Calculations on Ti2GaC MAX phase (space group P63/mmc) (spin-orbit: if heavy) with r²SCAN yield a phonon-limited resistivity at 300 K along the most conductive direction (r2SCAN, with any spin-orbit correction) of 10.79 μΩ-cm, a resistivity along the most resistive direction divided by that along the least resistive (r²SCAN, any spin-orbit correction included) of 4.91, a phonon-limited electrical resistivity at 77 K from the Ziman formula of 1.55 μΩ-cm, a temperature coefficient of the phonon-limited resistivity at 300 K (r2SCAN, with any spin-orbit correction) of 0.419 % per K, an electron Drude lifetime τD at T = 300 K from r2SCAN, with spin–orbit correction if any of 22.3 fs and a Drude plasma energy at the r2SCAN level, with any correction for the spin-orbit interaction of 3.87 eV.

Calculations on In2GaN3 (space group Cmc21) with Meep, on r2SCAN+rVV10 with the gap of HSE06 yield a wire-grid PER at 193 nm of 38.6 dB and a 193 nm transmittance as a wire-grid polarizer of 25 %.

Calculations on Ti4SiC3 (space group R-3m) with r2SCAN with the coupling to phonons yield an electronic specific heat coefficient γ calculated with r2SCAN of 5.51 mJ/(mol K²).

Calculations on BiAs (space group Fm3̄m) with r2SCAN+rVV10 yield an incompressibility of 72 GPa.

With r2SCAN with independent particles and HSE06's gap, at long wavelengths, we obtain for Ba3InAsP2 (space group Cmce) (gap: HSE06, wavelength: 589, thickness: 50) an independent-particle refractive index in the long-wavelength limit of 2.86 and an IPA birefringence Δn(0) in the static limit of 0.120.

With r2SCAN+rVV10, we obtain for RbCu₂I₃ (space group Cmcm) a shear modulus of elasticity of 8 GPa and a modulus of elasticity of 22 GPa.

Calculations on SrMg₂P₂ (space group P3̄m1) (temperature: 300) with r²SCAN yield a lattice contribution to the thermal conductivity at 300 K, maximized over direction (Boltzmann equation, r2SCAN functional) of 8.07 W/(m K), an isotope-pure κph at T = 300 K, averaged over directions (BTE, r2SCAN) of 7.61 W/(m K), a 4-phonon to total scattering rate ratio for heat-carrying modes (phonon BTE, r2SCAN, 300 K) of 3.8 %, a phonon MFP at 50% of cumulative κL at 300 K from the Boltzmann transport equation with r2SCAN of 51.0 nm, an a-axis lattice thermal conductivity at 300 K (r2SCAN, phonon BTE) of 8.07 W/(m K) and a lattice thermal cond. κ_latt ∥ b (T = 300 K, r2SCAN, Boltzmann eq.) of 8.07 W/(m K).

With HSE06, we obtain for CuGeAsS (space group R3m) a theoretical lowest direct bandgap of 0.34 eV, a theoretical band gap with SOC of 0.34 eV, a calculated density of 4.97 g/cm3 and a signed distance to the hull of all other phases (positive above) of -32 meV per atom.

Calculations on Ca₈Pd₇Ag (space group Pm3̄m) with GGA-PBEsol yield an incompressibility of 61 GPa.

Calculations on CsSrAsSe₄(110) surface (space group Pnma) with r2SCAN+rVV10 yield an E_surf of 0.28 J/m^2.

With the bands' velocities (r2SCAN, with PBEsol's spin-orbit correction), we obtain for Lu₂GaSi (space group Amm2) (spin-orbit: if heavy) a Drude plasma energy at the r2SCAN level, with any correction for the spin-orbit interaction of 3.83 eV.

Calculations on WMoTeSe₃ (space group Pmn2₁) (temperature: 600, bands: hse06, carriers: electrons, doping: 19) with AMSET without the carriers' screening of phonons (r2SCAN's bands fitted to HSE06's, with spin-orbit coupling) yield an AMSET thermopower at n = 10¹⁹ cm⁻³ and T = 600 K of -448 uV/K, an AMSET-calculated power factor (PF) at 600 K, maximised over electron concentration of 62.8 μW/(cm K²), an n-type PF_max at 600 K (AMSET, best axis) of 75.4 μW/(cm K²), a thermoelectric power factor (PF) anisotropy ratio, best/worst axis, with electron doping optimised for the best axis (AMSET, T = 600 K) of 1.7 and a ZT at optimal n-type doping (T = 600 K, assumed κL) of 1.97.

Calculations on LiHf₂Co₂CuSn₂ (space group R3m) (temperature: 300, bands: hse06, carriers: holes, doping: 19) with r2SCAN's bands fitted to HSE06's (with spin-orbit coupling) yield a band gap used in the calculation (HSE06 with spin-orbit coupling) of 0.75 eV.

With HSE06, we obtain for Cu₂ZnBSe₃Br (space group Pmn2₁) a theoretical energy gap of 1.58 eV.

With r²SCAN, we obtain for AlTeBr (space group Pbca) an average electron effective mass of 0.83 m_0.

Calculations on Pd₂PtS₃ (space group P4₂/mmc) with r²SCAN yield a total magnetic moment per atom of 0.00 μB per atom.